Computed values

[r2SCAN] tungsten at the coincidence-lattice interface of copper (111) with the (0001) face of β-phase Si3N4, most stable site, one solute atom per 0.50 nm², matched at 9:1 surface cells, rotated by 0°, Si3N4 strained by -0.3% and -0.3% (remark: an idealized interface, with no sites tried inside the Si3N4): nearest N neighbor distance of the W solute = 1.96 angstrom, nearest Cu neighbor distance of the W solute = 2.49 angstrom, nearest Si neighbor distance of the W solute = 2.58 angstrom, Q_Bader(W solute) = 0.83 e, Hirshfeld magnetic moment of the W solute = 0.00 Bohr magnetons, Voronoi volume V_V of solute W = 12.6 Å3